Calculated properties

RPBE gives a neutral vacancy on the O sublattice (V_{O}) (site 1 of 2) in LiN₃Na₂O₆ (space group Cm) (24-atom cell, from the pure elements) (remark: doubtful: it includes the strain energy of another functional's geometry) a ΔE_f of 2.51 eV.
PET-OMat-S+D3(BJ) (machine-learned potential) predicts that a neutral Te-on-S antisite defect (Te_{S}) (site 1 of 2) in Ga₄S₂SeTe (space group P3m1) (32-atom cell, from the pure elements) has a ΔE_f of 0.80 eV.